{"formula": "tetragonal HfTi₂N₃", "sg": "I4/mmm", "xc": "DFT-PBEsol", "lattice constant a [Å]": 3.059, "lattice constant c [Å]": 12.97}
{"formula": "rhombohedral CdZnAl₃GaO₈", "sg": "R3m", "xc": "PBEsol+U", "volume [Å³/atom]": 10.2}
{"formula": "diamond cubic Si(111) surface", "sg": "Fd-3m", "case": "H-terminated 12.6 Å slab", "xc": "DFT-PBE", "surface energy relative to the bulk and H2 molecules [J/m²]": 0.117}
{"formula": "monoclinic Be₃ZnSTeSe₂(010) surface", "sg": "Cm", "case": "d_slab = 11.4 Å", "xc": "DFT (LDA)", "ionization potential [eV]": 6.04}
{"formula": "millerite (NiS)", "sg": "R3m", "case": "(11-20) surface, 18.8 Å film", "xc": "DFT-r2SCAN", "surface energy [J/m2]": 0.67}
{"formula": "orthorhombic tridymite (SiO₂)", "sg": "C222₁", "case": "(110) facet, d_slab = 8.7 Å", "expt.": "SiO2 (amorphous): ionisation energy = 9.4 eV", "xc": "DFT-PBE", "ionization potential [eV]": 8.25}
{"formula": "trigonal Ge₂SbGaTe₅", "sg": "P3m1", "xc": "MACE-MPA-0 (machine-learned potential)", "remark": "doubtful: it includes the strain energy of another functional's geometry", "formation energy [eV/atom]": -0.15}
{"formula": "tetragonal Al₂AsP", "sg": "P-4m2", "xc": "MACE-MPA-0 (machine-learned potential)", "highest zone-centre vibration of the computed cell [cm⁻¹]": 385.7, "energy of mixing from AlP and AlAs in the F-43m structure [meV/atom]": 6.769}
{"formula": "monoclinic Cu₂PdSn", "sg": "P2₁/m", "xc": "MACE-MPA-0 (machine-learned potential)", "volume [Å³/atom]": 15.1}
{"formula": "orthorhombic HfO₂(010) surface", "sg": "P2₁2₁2", "case": "d_slab = 7.7 Å", "xc": "DFT (LDA)", "remark": "doubtful: it includes the strain energy of another functional's geometry", "surface energy [J/m2]": 3.01}
{"formula": "cubic Mn₆ZnGaN₂", "sg": "Fm-3m", "xc": "DFT-PBE", "remark": "doubtful: it includes the strain energy of another functional's geometry", "formation energy [eV/atom]": -0.24}
{"formula": "trigonal HfZr₂N₃(10-10) surface", "sg": "P-3m1", "case": "d_slab = 5.5 Å", "xc": "DFT-PBE", "density of states within about 0.2 eV of the Fermi level [states/eV per atom]": 0.483}